First-principles data

formula  symmetry  theory  remark  formation energy per atom [eV/atom]  lab value
trigonal Ba3P6N8O6  P-3, #147  DFT-r2SCAN  -  -1.80  -
orthorhombic CsZnCuSe2  Cmme, #67  PET-OMat-S (machine-learned potential)  -  -0.73  -
orthorhombic ScSeCl  Pmmn, #59  MS2  doubtful: it includes the strain energy of another functional's geometry  -2.05  -
trigonal Pd3MgCu2  P-3m1, #164  MS0  doubtful: it includes the strain energy of another functional's geometry  -0.20  -
tetragonal Y2CoNiB2N2  P-4m2, #115  DFT-HSE06  doubtful: it includes the strain energy of another functional's geometry  -1.06  -
monoclinic Ca2Si3  C2/m, #12  MS-B86bl  doubtful: it includes the strain energy of another functional's geometry  -0.02  -
monoclinic ZrSnPtSe6  Cm, #8  DFT-r2SCAN  doubtful: it includes the strain energy of another functional's geometry  -0.79  -
trigonal CaAgCl3  P-31m, #162  DFT-PBEsol  -  -1.64  -
rhombohedral Pt2AgB  R3m, #160  DFT-r2SCAN  -  -0.12  -
trigonal Hf2ZrS3Te3  P3m1, #156  vdW-DF3-opt2  -  -1.27  -
trigonal ZrPt2SSe5  P3m1, #156  DFT (LDA)  doubtful: it includes the strain energy of another functional's geometry  -0.72  -
rhombohedral ordered Cd0.25Hg0.75S0.5Te0.5  R3m, #160  DFT-PBEsol  -  -0.19  -
orthorhombic Ir2In2B  Immm, #71  r2SCAN+SOC  -  -0.26  -
orthorhombic WPt  Amm2, #38  DFT-HSE06  -  -0.21  -
tetragonal MgAl2Se4  I-42m, #121  TM  -  -0.95  -
monoclinic Zr2NiSi  P21/m, #11  DFT-r2SCAN  -  -0.74  -
cubic ScAlRu2  Fm-3m, #225  AM05  -  -0.55  -
rhombohedral dibismuth tritelluride  R3m, #160  r2SCAN+D3(BJ)  -  -0.26  Bi2Te3 (R-3m): formation enthalpy = -0.16 eV/atom (298 K)
cinnabar (mercury(II) sulfide)  -  PET-OMAD-S (machine-learned potential)  doubtful: it includes the strain energy of another functional's geometry  -0.16  formation enthalpy = -58.2 kJ/mol (298 K, red form)
monoclinic Na2ZnGeSeS3  Cm, #8  MS-B86bl  doubtful: it includes the strain energy of another functional's geometry  -0.74  -
BaSr2CaTa2O9  P-3m1  DFT-PBEsol  -  -3.09  -
orthorhombic Ga2AlSb3  Pmm2, #25  DFT (LDA)  doubtful: it includes the strain energy of another functional's geometry  -0.13  -
trigonal Mo6Sn2O  P-3m1, #164  DFT-HSE06  doubtful: it includes the strain energy of another functional's geometry  0.04  -
hexagonal LaAuAl  P-62m, #189  DFT-r2SCAN  -  -0.80  -